DFT results

[HSE06 on r2SCAN geometries] amorphous InGaZnO4, O atom (bonded to 1 Ga and 2 Zn at 1.84 to 1.92 Å), defect-free, quenched sample 3 (remark: such values missed their lab check; a learned potential made the glass): ¹⁷O quadrupole coupling constant (C_Q) = 5.73 MHz